DFT results

We ran transition-state theory on r2SCAN+rVV10 on tricarbonyl(trimethylenemethane)ruthenium adsorbed on a full inhibitor layer of trimethoxy(propyl)silane (bound by Si(nPr)(OMe)3 → SiC6H15O3* + ½ H2; 1.9 per nm²), less one molecule per cell, on bare Ru(0001) (1.57 nm² cell, gas at 10 Pa) (remark: not checked against measurements; with estimated vibrations) and found that its log10 θ_eq of the intact molecule at 250 °C, neglecting reactions is -3.3. We ran r2SCAN-D4//PBE0-D3(BJ) on the gas-phase reaction SnH3(SiMe3) → SnH2 + SiHMe3 (remark: not checked against measurements) and found that its reaction enthalpy at 298 K is 106.4 kJ/mol.